According to r²SCAN, the (11-20) surface of MgYAu2Zn2 (P-3m1) (4.4 Å film) has a surface energy σ of 1.15 J/m². At the r²SCAN level, a (010)-oriented surface of Mo2 Ru1 Te4 (P-1) (13.9 Å thick) shows a surface energy σ of 0.25 J/m². At the r²SCAN level, a (001)-oriented surface of B1 Ni1 Ta1 (Cmcm) (6.1 Å thick) shows a surface energy σ of 3.29 J/m². According to MACE-MPA-0 (machine-learned potential), a (100)-oriented surface of Au2 N1 Sr4 (I4/mmm) (5.1 Å thick) has a surface energy σ of 0.29 J/m². At the HSE03 level, the (11-20) surface of Zr4SnC2Se (P-6m2) (5.1 Å film) (remark: doubtful: it includes the strain energy of another functional's geometry) shows a surface energy σ of 2.02 J/m². At the HSE06 level, the (001) surface of HfZr5In6 (Immm) (13.2 Å film) (remark: doubtful: it includes the strain energy of another functional's geometry) shows a surface energy σ of 1.35 J/m². According to MACE-MPA-0+D3(BJ) (machine-learned potential), a (001)-oriented surface of europium dihydride (EuH2) (Pnma) (13.8 Å thick) has a surface energy σ of 0.94 J/m². According to MACE-MPA-0 (machine-learned potential), a (11-20)-oriented surface of Br1 Cu1 O2 (R-3m) (7.9 Å thick) has a surface energy σ of 0.24 J/m². At the PBEsol level, a (100)-oriented surface of La4 Pt4 Sr1 (I4/m) (4.8 Å thick) shows a surface energy σ of 0.76 J/m². According to LDA, a (100)-oriented surface of Bi2 Ca2 Cd1 (Cmc21) (9.5 Å thick) (remark: doubtful: it includes the strain energy of another functional's geometry) has a surface energy σ of 0.83 J/m². According to PET-OMat-S (machine-learned potential), a (10-11)-oriented surface of Co3 Sn4 (R-3m) (10.3 Å thick) has a surface energy σ of 0.91 J/m². According to r²SCAN, a (101)-oriented surface of Ga6 Sr1 (P4/nbm) (7.2 Å thick) (remark: doubtful: the cells may differ in a second way, such as a distortion that only some of them made, so their differences needn't come from the stated change) has a surface energy σ of 0.89 J/m². At the r²SCAN level, a (11-20)-oriented surface of Ga2 Ni1 Rh3 (P-3m1) (4.2 Å thick) shows a surface energy σ of 1.88 J/m². According to r2SCAN+rVV10, the (110) surface of Ag2PdO2 (C2/m) (5.6 Å film) (remark: doubtful: it includes the strain energy of another functional's geometry) has a surface energy σ of 1.56 J/m². At the PBEsol level, the (001) surface of Y2AgSe (Cmcm) (4.1 Å film) shows a surface energy σ of 1.13 J/m². According to PET-OMat-S (machine-learned potential), the (110) surface of Rb2RhCo2S4 (Fmmm) (7.4 Å film) has a surface energy σ of 0.72 J/m². At the PBEsol level, a (100)-oriented surface of ordered Sc0.4In0.4Ga0.2N (C2/m) (18.4 Å thick) shows a surface energy σ of 2.63 J/m². At the HSE06 level, a (001)-oriented surface of tantalum(IV) oxide (TaO2) (P21/c) (7.6 Å thick) (remark: doubtful: it includes the strain energy of another functional's geometry) shows a surface energy σ of 1.34 J/m². According to PBEsol, a (110)-oriented surface of Al4 Nb1 Ru5 (P4/mmm) (4.3 Å thick) has a surface energy σ of 2.57 J/m². At the PBEsol level, a (11-20)-oriented surface of Al1 H1 Rb1 Sb1 (R3m) (4.4 Å thick) shows a surface energy σ of 0.38 J/m². According to r2SCAN+D4, the (010) surface of MgZn3SSe3 (Cm) (10.0 Å film) has a surface energy σ of 0.54 J/m². According to revTPSS, a (110)-oriented surface of silver metaborate (AgBO2) (I-42d) (8.2 Å thick) (remark: doubtful: it includes the strain energy of another functional's geometry) has a surface energy σ of 0.40 J/m². According to optPBE-vdW, a (100)-oriented surface of Cu8 Se1 (I4/mmm) (7.8 Å thick) (remark: doubtful: it includes the strain energy of another functional's geometry) has a surface energy σ of 0.92 J/m². At the PBEsol level, a (001)-oriented surface of Ag4 Al3 (C2/m) (13.0 Å thick) shows a surface energy σ of 1.02 J/m². According to r2SCAN+D3(BJ)-ATM, a (110)-oriented surface of Ca1 Cu2 Ga4 Y1 (Amm2) (8.9 Å thick) has a surface energy σ of 1.50 J/m². At the HSE06 level, the (101) surface of Ti5In4Al (P4/mmm) (8.7 Å film) (remark: doubtful: it includes the strain energy of another functional's geometry) shows a surface energy σ of 1.73 J/m². According to optB88-vdW, the (100) surface of Cs2PdHgCl6 (I4/mmm) (14.8 Å film) (remark: doubtful: it includes the strain energy of another functional's geometry) has a surface energy σ of 0.31 J/m². According to HISS, the (110) surface of Zr4CrZn3 (P4/mmm) (6.9 Å film) (remark: doubtful: it includes the strain energy of another functional's geometry) has a surface energy σ of 1.41 J/m². At the PBEsol level, a (0001)-oriented surface of Al2 Nb2 Ti3 (R-3m) (13.3 Å thick) shows a surface energy σ of 2.65 J/m². At the vdW-DF-cx level, a (010)-oriented surface of pyrite-type palladium diselenide (15.0 Å thick) (remark: doubtful: it includes the strain energy of another functional's geometry) shows a surface energy σ of 0.53 J/m². At the PET-OMat-S (machine-learned potential) level, a (110)-oriented surface of La5 N1 S4 (I4/mmm) (11.5 Å thick) shows a surface energy σ of 0.43 J/m². At the MS1 level, a (010)-oriented surface of Hf1 Sb1 Ti2 (Cmcm) (10.0 Å thick) (remark: doubtful: it includes the strain energy of another functional's geometry) shows a surface energy σ of 1.61 J/m².